* Sr₂HfPt₄Ga₃ (P4̄m2, no. 115): DFT-r2SCAN electrons per atom (filled shells, Ga 4p) 2.4, band centre from the Fermi level (filled shells, Ga 4p) -3.24 eV